PBEsol+D3(BJ) gives SrCu<sub>2</sub>Ag<sub>3</sub> [R3m] (remark: doubtful: the cell and its end members may not have kept one structure) an energy of mixing ΔE<sub>mix</sub> (reference states: SrAg<sub>5</sub> and SrCu<sub>5</sub>, both in space group F-43m) of 97.89 meV per atom.